At the RS-DDH+SOC level, LaInSe2 in Pmn21, No. 31 shows a calculated smallest direct gap of 1.544 eV.

According to rMS-RPBEl, Cr3Pd2 in Fmmm, No. 69 has a volume of 12.8 Å³/atom.

At the r²SCAN level, Zn3SSe2 in I-4m2, No. 119 (+1.6% (001) biaxial strain) shows a calculated smallest direct gap of 1.996 eV.

According to r²SCAN, Sr3Ca3SnS8 in R-3m, No. 166 (+1.5% axial strain in the [11-20] direction) has a lattice constant a of 8.182 Å, a lattice constant c of 20.41 Å, a density of 3.164 g/cm³, a mean distance to the nearest neighbour of 2.768 Å, a shortest distance from S to its first shell of neighbours of 2.613 Å and a longest distance from S to its first shell of neighbours of 2.997 Å.

At the optB88-vdW level, Ti4NbS5Se5 in P3m1, No. 156 shows a density of states within about 0.4 eV of the Fermi level of 0.414 states/eV per atom.

At the r²SCAN level, BeZnTe2 in Cm shows a volume of 25.5 Å³/atom.

According to PET-MAD-S 1.6 (machine-learned potential), ScYO3 in R-3 has a volume of 13.0 Å³/atom.

At the HSE06 level, Sc6AlN7 in I4/mmm, No. 139 shows a calculated band gap of 0.97 eV.